* scheelite-type scandium orthovanadate, Pt atom occupying a vanadium lattice site (Pt(V)), substituted fraction x = 1/4: HISS calculated energy gap between occupied and unoccupied states 1.945 eV, total spin magnetic moment of the cell 1 μ_B, largest single-site spin moment (m_max) 0.435 μ_B
* Sr2CuB2O6 [P21/c], neutral O vacancy (site 2 of 3), 44-atom cell: HSE calculated energy gap between occupied and unoccupied states 1.596 eV, total spin magnetic moment of the cell 2 μ_B, largest single-site spin moment (m_max) 0.730 μ_B
* yttrium indium aluminum nitride Y2In3Al3N8 [P-4], neutral Y vacancy (V(Y)) (site 2 of 2), 32 atoms/cell: DD-PBE0 calculated energy gap between occupied and unoccupied states 0.633 eV, total spin magnetic moment of the cell 3 μ_B, largest single-site spin moment (m_max) 0.573 μ_B
* Cd5S2Se3 [I-4m2], neutral Cd vacancy (next to 4 Se), 30-atom cell: HSE calculated energy gap between occupied and unoccupied states 0.000 eV
* In4Al4As3Sb5 [Cm]: AM05 calculated energy gap between occupied and unoccupied states 0.190 eV
* gallium aluminum nitride GaAl4N5 [Cm], neutral N vacancy (V(N)) (site 2 of 5), 50 atoms/cell: r2SCAN50 calculated energy gap between occupied and unoccupied states 3.271 eV, total spin magnetic moment of the cell 1 μ_B, largest single-site spin moment (m_max) 0.081 μ_B
* Ga4NAs3 [Pm], P substituting for N, 1 in 4: r2SCAN+rVV10 calculated energy gap between occupied and unoccupied states 0.000 eV
* copper gold fluoride CuAuF5 [C2/c], neutral Cu vacancy (V(Cu)), 28 atoms/cell: GW (G0W0 from r2SCAN) calculated energy gap between occupied and unoccupied states 1.440 eV